BaAu2SiSe4 in I222 / r²SCANh / volume per atom: 27.8 Å³/atom
Ti3O4 in I4/mmm / GGA-PBEsol / volume per atom: 9.7 Å³/atom
NiIrF6 in R-3 / r²SCAN / volume per atom: 12.0 Å³/atom
YCu11Al in C2/m / r²SCAN / volume per atom: 13.1 Å³/atom